Simulation summary

When Mo on Hf's site in monoclinic HfO2 (space group P21/c) (net spin 1 μB at charge +1 and 2 μB at charge 0) is calculated with DD-r2SCAN, the mass-weighted displacement ΔQ between the charge states (+1/0) is 1.87 amu^½ Å and the largest displacement of an atom between the charge states (+1/0) is 0.11 Å.